First-principles data

Within HSE06, the point defect $\mathrm{V_{S}}$[0] (3-fold site) in K$_2$TiS$_3$ (C2/c) (24-atom supercell, referenced to the pure elements) (remark: doubtful: it includes the strain energy of another functional's geometry) is found to have a formation energy of 3.4 eV. A thin (11-20)-oriented layer of FrZnBi (~9 Å thick, outermost Bi replaced by Sb) was studied in PBEsol, where its mean distance to the nearest neighbour equals 2.935 Å, its height between the outermost atoms equals 7.612 Å and its distance from a replaced site to the nearest atom of the rest of the film equals 2.492 Å. Within HSE06, HfNb4C3 (P63/mmc) is found to have a density of states within about 0.4 eV of the Fermi level of 0.394 states/eV per atom, an elastic constant C11 of 338.1 GPa, an elastic constant C12 of 261.9 GPa, an elastic constant C13 of 117.7 GPa, an elastic constant C33 of 443.1 GPa and an elastic constant C44 of -514.8 GPa. Within r2SCAN, SrPd$_2$GaSi (P4/nmm) is found to have a density of states within about 0.4 eV of the Fermi level of 0.524 states/eV per atom. LiAgAl2Sn2Se8 (Imm2) was studied in r2SCAN, where its volume equals 24 Å³ per atom. Within LDA, a neutral Ge-on-Si antisite (site 2 of 3) in Ge4Si3 (I-4m2) (70-atom cell, Si-rich) (remark: doubtful: it includes the strain energy of another functional's geometry) is found to have a formation energy of -0.1 eV. Within PBEsol, the point defect $\mathrm{Br_{O}}$ (4-fold site) in Zn$_3$V$_2$O$_8$ (Cmce) (1/16 substitution) is found to have a lattice constant a of 6.400 Å, a lattice constant b of 11.71 Å, a lattice constant c of 8.308 Å, a mean distance from the doped site to its 4 nearest neighbours of 2.586 Å and a change in volume per atom of 8.543 %. Within r2SCAN+rVV10, Ni substituting for Pt (next to 5 Ag and 3 Pt) in Sr2Pt5Ag5 (Pmmm) (1 in 10) (remark: doubtful: it includes the strain energy of another functional's geometry) is found to have a substitution energy of 0.9 eV. The (100) surface of CsAgBr2 (P4/nmm) (10.4 Å film) was studied in r2SCAN+rVV10, where its ionization potential equals 5.7 eV. Within r2SCAN, the point defect $\mathrm{Mn_{Ni}}$ (5-fold site) in HfTi$_2$Ni$_2$Si$_3$ (Pm) (1/8 substitution) is found to have a lattice constant a of 4.676 Å, a lattice constant b of 3.779 Å, a lattice constant c of 6.551 Å, a mean distance from the doped site to its 5 nearest neighbours of 2.358 Å and a change in volume per atom of -0.768 %. Within PBEsol, the (1 1 0) facet of Ti$_5$Fe$_4$Rh (P4/mmm) (d$_{slab}$ = 8.3 Å) is found to have a density of states within about 0.2 eV of the Fermi level of 0.795 states/eV per atom and a largest spin moment on one atom of 0.252 μB. Within LDA, a two-dimensional structure of YBiO$_2$I$_2$ is found to have a calculated widest gap near the Fermi level of 1.719 eV and a calculated gap between filled and empty levels of 1.719 eV.